{"formula": "cubic Al3BAs4", "sg": "P-43m", "xc": "PBEsol+D3", "formation enthalpy [eV/atom]": -0.23}
{"formula": "monoclinic NbMoS3", "sg": "P21/m", "case": "+0.75% shear deformation between [001] and [010]", "xc": "PW91", "density of states within about 0.2 eV of the Fermi energy [states/eV per atom]": 0.352}
{"formula": "rhombohedral NiSnO3", "sg": "R3c", "xc": "mBJ", "total magnetic moment per atom [μ_B/atom]": 0.00}
{"formula": "D022 TaAl3", "sg": "I4/mmm", "xc": "PET-OMAD-S (machine-learned potential)", "formation enthalpy [eV/atom]": -0.31, "expt.": "formation enthalpy -26.1 kcal/mol, or -0.283 eV/atom (298 K)"}
{"formula": "TiF3", "case": "sheet, -1% equibiaxial in-plane strain", "xc": "r2SCAN", "calculated VBM–CBM gap [eV]": 0.55}
{"formula": "monoclinic In5PAs2Sb2", "sg": "Cm", "xc": "PET-OMat-S (machine-learned potential)", "formation enthalpy [eV/atom]": -0.17}
{"formula": "Au7Cu3", "sg": "C2", "case": "+3% biaxial strain in the (100) plane, other dimensions held", "xc": "EAM (force field)", "total energy per atom referenced to zero strain [meV/atom]": 29.57, "average in-plane stress (σxx + σyy)/2 (tensile > 0) [GPa]": 9.041}
{"formula": "SiSn", "sg": "F-43m", "case": "-1% uniaxial strain along [111]", "xc": "PBE", "atomic volume [Å³/atom]": 27.8}
{"formula": "monoclinic Li3Cu5O4", "sg": "C2", "xc": "mBJ", "calculated minimum direct energy gap [eV]": 1.576}
{"formula": "tetragonal CsCaClI2", "sg": "P4/mmm", "xc": "MACE-MPA-0 (machine-learned potential)", "bulk modulus B [GPa]": 17}
{"formula": "tetragonal GaAlP2", "sg": "P-4m2", "case": "under biaxial strain of +0.5% in the (001) plane", "xc": "PBE", "total energy per atom referenced to zero strain [meV/atom]": 0.376, "average in-plane stress (σxx + σyy)/2 (tensile > 0) [GPa]": 0.647}
{"formula": "MgCd2SeTe2", "sg": "P3m1", "xc": "revPBE+D3", "formation enthalpy [eV/atom]": -0.59}
{"formula": "monoclinic SnSi5Ge5C", "sg": "Pm", "case": "uniaxial strain ε = +1% along [100]", "xc": "PBEsol", "unit-cell parameter a [Å]": 6.724, "lattice parameter b [Å]": 3.808, "c [Å]": 9.509, "crystal density [g/cm^3]": 4.325, "average nearest-neighbor distance [Å]": 2.261, "minimum first-shell distance around Sn [Å]": 2.222}
{"formula": "orthorhombic HfTa5Ti4Si6", "sg": "Amm2", "xc": "SevenNet-l3i5 (machine-learned potential)", "GH [GPa]": 73.76, "polycrystalline Young's modulus (Hill) [GPa]": 194.6}
{"formula": "tetragonal NbTiO4", "sg": "P4/mmm", "case": "+1.6% strain along [001], no Poisson relaxation", "xc": "LDA", "total magnetic moment per atom [μ_B/atom]": 0.16}
{"formula": "WSeTe", "sg": "P-6m2", "case": "+1.5% biaxial strain in the (0001) plane", "xc": "MACE-MPA-0+D3(BJ) (machine-learned potential)", "total energy per atom referenced to zero strain [meV/atom]": 5.397, "average in-plane stress (σxx + σyy)/2 (tensile > 0) [GPa]": 2.612}
{"formula": "trigonal GeSi3O8", "sg": "P3", "case": "at 3 gigapascals", "xc": "PBEsol", "conduction-band effective mass [m_0]": 0.60}
{"formula": "hexagonal CoNi4Pd5", "sg": "P-6m2", "xc": "PET-OMat-S (machine-learned potential)", "atomic volume [Å³/atom]": 13.3}
{"formula": "trigonal ScGe2SbTe5", "sg": "P3m1", "case": "under biaxial strain of +1.5% in the (0001) plane", "xc": "rev-vdW-DF2", "unit-cell parameter a [Å]": 4.278, "c [Å]": 16.85, "crystal density [g/cm^3]": 5.907, "average nearest-neighbor distance [Å]": 2.947, "minimum first-shell distance around Te [Å]": 2.900, "maximum distance from Te to its first-shell neighbors [Å]": 3.269}
{"formula": "ZrPt2NiGe4", "sg": "Pm", "case": "-2% uniaxial strain along [010]", "xc": "PET-OMat-S (machine-learned potential)", "atomic volume [Å³/atom]": 17.0}
{"formula": "HfWSiPd", "sg": "Pmmm", "case": "on the lattice of HfWSiGe", "xc": "PBE", "lowest zone-center optical phonon frequency (negative if imaginary) [cm^-1]": 62.11}
{"formula": "tetragonal Sr2AgO4", "sg": "I4/mmm", "case": "uniaxial strain ε = +1% along [100]", "xc": "PBE", "atomic volume [Å³/atom]": 15.0}
{"formula": "SnSc2Se2Te2", "case": "sheet", "xc": "rVV10", "remark": "doubtful", "conduction band minimum below the vacuum level [eV]": 5.12}
{"formula": "Sc2GaN3", "sg": "P-3m1", "case": "-1.2% biaxial strain in the (0001) plane", "xc": "LAK", "total energy per atom referenced to zero strain [meV/atom]": 5.891, "average in-plane stress (σxx + σyy)/2 (tensile > 0) [GPa]": -6.825}